zircon-type yttrium orthovanadate, Va<sub>V</sub><sup>×</sup> defect | DFT-r2SCAN | change of the net moment by a vacancy 1 μB
Ca<sub>2</sub>In<sub>2</sub>S<sub>5</sub> [P-3m1], V<sub>S</sub><sup>×</sup> defect | r²SCAN+rVV10 | change of the net moment by a vacancy 0.00 μB
MgZn2Te3 [Cc], neutral Mg vacancy | DFT-r2SCAN | change of the net moment by a vacancy 1.05 μB
Cu<sub>2</sub>HgSnTeSe<sub>3</sub> [Cm], V<sub>Cu</sub><sup>×</sup> defect | r²SCAN+rVV10 | change of the net moment by a vacancy 0.00 μB
Pr<sub>2</sub>MnN<sub>3</sub> [Immm], V<sub>N</sub><sup>×</sup> defect | r²SCAN+rVV10 (remark: 4f moments left out) | change of the net moment by a vacancy 0.00 μB
Mg<sub>3</sub>Rh<sub>2</sub>Al [Fd-3m], V<sub>Mg</sub><sup>×</sup> defect | DFT-r2SCAN | change of the net moment by a vacancy 0.00 μB
GaAlN<sub>2</sub> [Pna2<sub>1</sub>], V<sub>Ga</sub><sup>×</sup> defect | DFT-r2SCAN | change of the net moment by a vacancy 3 μB
CdGaSbTe [R3m], V<sub>Te</sub><sup>×</sup> defect | r²SCAN+rVV10 | change of the net moment by a vacancy 0.00 μB
Ta<sub>2</sub>MnAl<sub>3</sub> [R-3m], V<sub>Mn</sub><sup>×</sup> defect | DFT-r2SCAN | change of the net moment by a vacancy 3.09 μB
Pt<sub>2</sub>AlCrO<sub>8</sub> [Immm], V<sub>O</sub><sup>×</sup> defect | r²SCAN+U | change of the net moment by a vacancy -0.14 μB
PbGa<sub>2</sub>O<sub>4</sub> [Ama2], V<sub>O</sub><sup>×</sup> defect | DFT-r2SCAN | change of the net moment by a vacancy 0.00 μB
BiSc<sub>3</sub>(BO<sub>3</sub>)<sub>4</sub> [R32], V<sub>B</sub><sup>×</sup> defect | r²SCAN+rVV10 | change of the net moment by a vacancy 1 μB